HSE12s run on orthorhombic intermetallic MnPt2 [Immm, orthorhombic] (remark: not the ground state) finished: computed VBM–CBM gap = 0.0 eV
mBEEF run on rhombohedral PbSe (lead(II) selenide) [R-3m, rhombohedral] finished: computed VBM–CBM gap = 0.6 eV [measured: PbSe (Fm-3m): band gap = 0.27 eV (approximate)]
r2SCAN-L run on tetragonal HfGeS [P4/nmm, tetragonal] finished: computed VBM–CBM gap = 0.0 eV
DD-RSH-CAM run on rhombohedral potassium thallium iodide (KTlI2) [R3m, rhombohedral], uniaxial strain ∥ [11-20]: +4.5% finished: computed VBM–CBM gap = 4.5 eV
GLLB-SC run on BeCdGe2P4 [I-4] finished: computed VBM–CBM gap = 1.7 eV
r2SCAN+rVV10 run on hexagonal mercury(II) oxide, +1.5% (11-20) biaxial strain finished: computed VBM–CBM gap = 1.6 eV [measured: unstrained HgO (montroydite, Pnma): band gap = 1.9 eV]
M08-SO run on GaAl4As4Sb [I-4m2] finished: computed VBM–CBM gap = 3.4 eV
r2SCAN-L run on B2 NiMn [Pm-3m] finished: computed VBM–CBM gap = 0.0 eV [measured: NiMn (L1_0, P4/mmm): band gap = 0 eV (a metal, no gap)]
r2SCAN run on orthorhombic BaSrBr2I2 [Imma, orthorhombic] finished: computed VBM–CBM gap = 4.1 eV
optB88-vdW run on hexagonal intermetallic Mg3Sc3Rh2 [P-62m, hexagonal] finished: computed VBM–CBM gap = 0.0 eV
r2SCANh run on CdZn5Te6 [P3m1] finished: computed VBM–CBM gap = 2.0 eV
TASK run on cubic barium thallium tantalum oxide (Ba2TlTaO6) [Fm-3m, cubic], uniaxial strain ∥ [001]: +1.6% finished: computed VBM–CBM gap = 3.2 eV